Computed values

La2Fe2O3S2 (No. 139)
functional: WC
net magnetic moment μ: 0.89 μB/atom

NbCo5 (No. 216), 6 GPa
functional: DFT-PBEsol
net magnetic moment μ: 0.84 μB/atom

LiCo2GaS4 (No. 121)
functional: SCAN+rVV10
net magnetic moment μ: 0.00 μB/atom

L12 Ni3Al, under uniaxial strain of +2% in the [001] direction, other dimensions fixed
functional: WC
net magnetic moment μ: 0.11 μB/atom
measured: unstrained Ni3Al (Pm-3m): saturation moment per atom = 0.0563 μB (magnetization measurement)

CoPdAg2In (No. 156), +2.4% biaxial strain parallel to (0001)
functional: TASK
net magnetic moment μ: 0.45 μB/atom

Sr2CaRuO6 (No. 87)
functional: DFT-HSE06
net magnetic moment μ: 0.20 μB/atom

VGaF6 (No. 148), +2.25% biaxial strain parallel to (0001)
functional: MS2
net magnetic moment μ: 0.25 μB/atom

VPbO2 (R-3m), +3% uniaxial strain along [1-100]
functional: DFT (LDA)
net magnetic moment μ: 0.43 μB/atom

MnNi2CuN (No. 123)
functional: DFT (LDA)
remark: not the ground state
net magnetic moment μ: 0.72 μB/atom

LaMnAsO6 (No. 149)
functional: DFT-HSE06
net magnetic moment μ: 0.33 μB/atom

CoNiZnSi (No. 216)
functional: DFT-PBEsol
remark: doubtful
net magnetic moment μ: 0.07 μB/atom

TiNb2Co (Imm2)
functional: optB88-vdW
net magnetic moment μ: 0.19 μB/atom

Zr2CoRh (P4/mmm)
functional: DFT-r2SCAN
net magnetic moment μ: 0.38 μB/atom

CrCoPd2 (No. 123)
functional: MS-PBEl
net magnetic moment μ: 1.32 μB/atom

CoPdNi4 (No. 216)
functional: DFT-r2SCAN
remark: doubtful
net magnetic moment μ: 0.84 μB/atom

Au2CrO2 (No. 164), -0.5% biaxial strain parallel to (0001)
functional: AM05
remark: doubtful: the k-mesh, or the interpolation on it, may be too coarse
net magnetic moment μ: 0.54 μB/atom

FeCuAl (No. 129)
functional: optB86b-vdW+SOC
net magnetic moment μ: 0.66 μB/atom

LiRuF6 (No. 148)
functional: HISS
net magnetic moment μ: 0.38 μB/atom

Sc2CoIn (No. 123), -0.5% biaxial strain parallel to (100)
functional: WC
net magnetic moment μ: 0.18 μB/atom

Sr2CrWO6 (No. 87)
functional: vdW-DF-cx
net magnetic moment μ: 0.20 μB/atom

K2MnI5Br (No. 107), same cell size and shape as Rb2MnI5Br
functional: DFT-HSE06
net magnetic moment μ: 0.33 μB/atom

Fe2BiSbO8 (No. 71), under uniaxial strain of +2.4% in the [100] direction, other dimensions fixed
functional: DFT-PBEsol
net magnetic moment μ: 0.00 μB/atom

Rh2Co3Ni (C2/m)
functional: AM05
net magnetic moment μ: 1.13 μB/atom

Ti3WO8 (No. 71)
functional: BLYP
net magnetic moment μ: 0.08 μB/atom